First-principles data

formula	system	functional	remark	change in E$_{ads}$ with respect to the pristine surface (positive = less strongly bound) [eV]
H$_2$ adsorbed on Mo(110) already carrying 4.5 N(CH$_3$)$_2$ adsorbates per square nanometre	lateral cell area: 1.12 nm²	r2SCAN+rVV10//rev-vdW-DF2	the same calculation in rev-vdW-DF2 missed its lab check on clean surfaces; it may split as it lands; it binds differently on the clean surface	0.44
NH2 adsorbed on Ru(0001) precovered with 1.9 chd per nm²	1.59 nm² cell, chd: 1,3-cyclohexadiene	rev-vdW-DF2	this method missed its lab check on clean surfaces; the clean surface's cell may differ in width	0.11